Simulation summary

## BiRh3S6 (P2_1/c)
r2SCAN+rVV10 results
heat of formation: -0.56 eV atom⁻¹

## Mn3Al2C (P4132)
r2SCAN results
largest atomic magnetic moment: 2.63 μB
volume magnetization μ0M: 0.00 T
unsigned degree of spin polarisation at EF: 0.00 %
ferromagnetic stabilization energy relative to the lowest competing magnetic order: -14.1 meV per magnetic atom

## BeMnO2 (P3121)
PBEsol+DMFT at 600 K results
percentage of magnetic-ion-derived states at the poorer edge of the DMFT gap Eg, reported as 0 if Eg is zero or set by a wide band: 0.00 %

## V3MnB8 (P6/mmm)
r2SCAN results
heat of formation: -0.64 eV atom⁻¹

## Zn2Ge4(NH3)4(CH3)4SeS7 (P1)
HSE06 results
heat of formation: -0.38 eV atom⁻¹

## LaNi2O3(NO2) (P-1)
r2SCAN+U results
largest atomic magnetic moment: 1.67 μB
volume magnetization μ0M: 0.00 T
ferromagnetic stabilization energy relative to the lowest competing magnetic order: -69 meV per magnetic atom

## P4S3 (R3m)
HSE06 results
calculated Eg (direct): 3.67 eV

## B2CoMn2 (P4/mbm)
r2SCAN results
net magnetization: 1.39 Bohr magnetons per atom

## SnS3 (P3121)
r2SCAN+rVV10 results
heat of formation: -0.17 eV atom⁻¹

## ScOs2Sb (Fm-3m)
r2SCAN results
heat of formation: -0.21 eV atom⁻¹

## IrRuSe6Ta (Pnma)
r2SCAN+rVV10 results
calculated E_gap: 0.37 eV

## Sn2MoO7 (Ibam)
r2SCAN+rVV10 results
heat of formation: -1.86 eV atom⁻¹